{"formula": "aminated m-HfO2(001) carrying 3.8 μ2-NH2 and 3.8 μ2-OH per nm²", "case": "band of the antisymmetric Hf-O stretch of OH bonded to two Hf (4 modes per cell), 1.1 nm² cell", "xc": "rev-vdW-DF2", "remark": "such values missed their lab check in r2SCAN+rVV10; less sure, as it couples to atoms that were held", "intensity-weighted band centre (harmonic) [cm-1]": 513}
{"formula": "clean Mo(110) surface", "case": "band of the bend of CH bonded to two C and three Mo (mixed with the bend of CH bonded to two C, Mo and Pt; the 3rd highest in wavenumber of 4 such; 2 modes per cell) at the reacting site after the step Pt(MeCp)Me3 → Pt(MeCp)Me2* + Me*, 1.1 nm² cell", "xc": "rev-vdW-DF2", "remark": "such values missed their lab check in r2SCAN+rVV10; other bonds also changed, which the equation doesn't show; the product may have lower forms", "intensity-weighted band centre (harmonic) [cm-1]": 960}
{"formula": "hydroxylated α-cristobalite SiO2(101) (single silanols, 4.9 OH/nm²)", "case": "band of the antisymmetric N-C stretch of CH3 bonded to N (mixed with the rock of CH3 bonded to N; 3 modes per cell) at the reacting site before the step O-Mo(NMe2)3* → O-MoH(NMe2)2* + MeN=CH2 (earlier: Mo(NMe2)4 binds at O-H and loses NMe2 as HNMe2), 1.6 nm² cell", "xc": "r²SCAN+rVV10", "remark": "such values missed their lab check in r2SCAN+rVV10", "intensity-weighted band centre (harmonic) [cm-1]": 1166}
{"formula": "amorphous InGaZnO4 slab bearing 6.9 OH per square nanometer of surface", "case": "band of the bend of OH bonded to Ga and Ti (the higher in wavenumber of 2 such; one mode per cell) at the reacting site after the step O-H* + TiCl4 → O-TiCl3* + HCl, 1.2 nm² cell", "xc": "rev-vdW-DF2", "remark": "such values missed their lab check in r2SCAN+rVV10; one small patch, and a learned potential made the glass; the product may have lower forms", "vibrational frequency in the harmonic approximation [cm-1]": 868}
{"formula": "clean Ru(0001) surface", "case": "band of the antisymmetric Ru-C stretch of CH bonded to two C and two Ru (mixed with the antisymmetric Ru-C stretch of CH bonded to two C and Ru; one mode per cell) at the reacting site after the step RuCp2 → C10H9Ru* + H* (RuCp2 dissociates at a C-H bond of a ring), 1.0 nm² cell", "xc": "r²SCAN+rVV10", "remark": "such values missed their lab check in r2SCAN+rVV10; the product may have lower forms", "vibrational frequency in the harmonic approximation [cm-1]": 450, "harmonic band position after H → D exchange [cm-1]": 429}
{"formula": "3C-SiC", "sg": "F-43m", "case": "B on Si's site next to C on Si's site, 3C polytype, charge +1, Cs symmetry, local vibrational mode: the 3rd highest of 6, mostly of atoms other than the defect's C and B, in a phonon gap", "xc": "RPBE at r²SCAN's lattice", "remark": "its lab check passed, but had no case like this; the structure may be metastable in r2SCAN", "vibrational frequency in the harmonic approximation [cm-1]": 690}
{"formula": "β-Si3N4(0001) with 6.0 NH2 and 6.0 NH per nm²", "case": "band of the Si-N stretch of NH2 bonded to Si (the higher in wavenumber of 2 such; 2 modes per cell) at the reacting site after the step N-H* + Hf(NEtMe)4 → N-Hf(NEtMe)3* + HNEtMe, 1.5 nm² cell", "xc": "DFT-PBEsol", "remark": "such values missed their lab check in r2SCAN+rVV10; the product may have lower forms", "intensity-weighted band centre (harmonic) [cm-1]": 842}
{"formula": "zinc-blende indium phosphide", "case": "H interstitial neighboring substitutional N on the P site (H_i–N_P), charge 0, C3v symmetry, local vibrational mode: the highest of 4, mainly a stretch of N-H", "xc": "DFT-r2SCAN", "vibrational frequency in the harmonic approximation [cm-1]": 3053, "ω_harm (64-site cell, 1 k-point) [cm-1]": 3052, "harmonic frequency with the defect's H replaced by D [cm-1]": 2230, "harmonic LVM frequency (defect nitrogen as ¹⁵N instead of ¹⁴N) [cm-1]": 3046}
{"formula": "H/Si(110) (H-capped everywhere but the reacting site)", "case": "band of the rock of SiH3 bonded to Ge (mixed with the rock of SiH3 bonded to Si; 2 modes per cell) at the reacting site after the step Si2H6(g) → SiH3* + SiH3* (at two bonded surface atoms (bare Si and bare Ge)), 1.3 nm² cell", "xc": "rev-vdW-DF2", "remark": "the product may have lower forms", "intensity-weighted band centre (harmonic) [cm-1]": 491}
{"formula": "GaN(10-10) with 1 ML NH2 atop surface Ga and 1 ML H atop surface N (one per site)", "case": "band of the bend of NH bonded to Ga and Hf (one mode per cell) at the reacting site after the step N-H* + HfCl4 → N-HfCl3* + HCl, 1.0 nm² cell", "xc": "r²SCAN+rVV10", "remark": "the product may have lower forms", "vibrational frequency in the harmonic approximation [cm-1]": 995}